Simulation summary

DFT (PBEsol) predicts that a neutral interstitial H atom in hexagonal As2 Mn1 Sc6 (P$\bar{6}$2m) (27-atom cell, chemical potentials of the pure elements) has a formation enthalpy of -0.8 eV. BEEF-vdW predicts that a neutral Al vacancy (4-fold site) in LaIr2CoAl4 (R-3m) (32-atom cell, from the pure elements) has a formation enthalpy of 2.3 eV. r2SCAN+SOC predicts that a neutral vacant Ta site in trigonal Mo1 Ta2 Ti6 (P$\bar{3}$) (27-atom cell, chemical potentials of the pure elements) has a formation enthalpy of 1.6 eV. DFT (PBEsol) gives a neutral Zn vacancy in LuCuZnAs2 (P3m1) (30-atom cell, from the pure elements) a formation enthalpy of 0.6 eV. r2SCAN+SOC predicts that a neutral W-on-Al antisite defect in hexagonal Al1 C2 Nb2 W1 (P6$_3$mc) (48-atom cell, chemical potentials of the pure elements) has a formation enthalpy of 1.8 eV. hybrid DFT (HSE06) gives a neutral P-on-Cu antisite (7-fold site) in La2Cu6P3 (P31m) (33-atom cell, from the pure elements) (remark: doubtful: it includes the strain energy of another functional's geometry) a formation enthalpy of 0.5 eV. MACE-MPA-0 (machine-learned potential) predicts that a neutral O vacancy (next to 1 Cd, 1 Mg and 2 Sn) in Mg3CdSn2O8 (C2/m) (28-atom cell, from the pure elements) has a formation enthalpy of 4.9 eV. DFT (r2SCAN) gives a neutral vacant Pd site in orthorhombic Ca1 Pd2 Sn1 (Pmmn) (32-atom cell, chemical potentials of the pure elements) a formation enthalpy of 1.0 eV.